At the rev-vdW-DF2 level, N2H4(ads) on W(110) shows a shortest adsorbate-to-substrate N–W bond distance of 2.29 Å, a d(N–H) in the adsorbate of 1.03 Å and a N–N bond distance in the adsorbate of 1.47 Å.